BEEF-vdW run on Ir6Sc5Sn (space group C2/m), point defect Nb_Sc (site 2 of 3), 1 of 10 replaced finished: substitutional energy = 1.47 eV
DFT-r2SCAN run on Se4Sr5Te (space group I4/m), point defect As_Se, 1 of 16 replaced finished: substitutional energy = 3.07 eV
PET-OMat-S+D3(BJ) (machine-learned potential) run on InGa2As2Sb (space group I-4m2), Be substituting for Ga, 1 in 10 finished: substitutional energy = 0.52 eV
DFT-HSE06 run on TiS2 (space group I41/amd), Sb substituting for Ti, 1 in 8 finished: substitutional energy = 4.03 eV
SCAN+rVV10 run on Ga5In3S4Se4 (space group P3m1), point defect I_Se (site 4 of 4), 1 of 12 replaced (remark: doubtful: it includes the strain energy of another functional's geometry) finished: substitutional energy = 1.67 eV
DFT-r2SCAN run on AsCaPt (space group Pmc2_1), point defect Ba_Ca (next to 4 As and 6 Pt), 1 of 8 replaced finished: substitutional energy = 0.60 eV
r²SCAN+D4 run on Ba4Al5 (space group P63/mmc), La substituting for Ba (10-fold site), 1 in 16 finished: substitutional energy = 0.11 eV
DFT-r2SCAN run on D019 InTi3, point defect Bi_In, 1 of 6 replaced finished: substitutional energy = 0.10 eV
SG4 run on L12 GeNi3, point defect Pb_Ge, 1 of 8 replaced finished: substitutional energy = 2.21 eV
DFT (LDA) run on AsNb2P (space group C2), point defect Si_P (site 2 of 2), 1 of 9 replaced (remark: doubtful: it includes the strain energy of another functional's geometry) finished: substitutional energy = 1.44 eV
r²SCAN+SOC run on Ag2Ga9Mg3 (space group C2/m), point defect Cu_Ag, 1 of 4 replaced (remark: doubtful: it includes the strain energy of another functional's geometry) finished: substitutional energy = -0.23 eV
vdW-DF2 run on BaLa2S4 (space group I-42d), point defect Sb_S, 1 of 16 replaced (remark: doubtful: it includes the strain energy of another functional's geometry) finished: substitutional energy = 3.87 eV
DFT-r2SCAN run on tetragonal perovskite KNbO3, point defect F_O (next to 2 Nb), 1 of 24 replaced (remark: doubtful) finished: substitutional energy = -0.95 eV
OFR2 run on Bi2CaO8Ru (space group P2/m), point defect N_O (site 1 of 3), 1 of 16 replaced (remark: doubtful: it includes the strain energy of another functional's geometry) finished: substitutional energy = 4.04 eV
DFT-r2SCAN run on Al6IrLa (space group P4/mmm), point defect Zr_La, 1 of 4 replaced finished: substitutional energy = 1.67 eV
DFT-r2SCAN run on Ca3Pt2Rh2Ge4 (space group C2/m), Si substituting for Ge (3-fold site), 1 in 12 finished: substitutional energy = -0.18 eV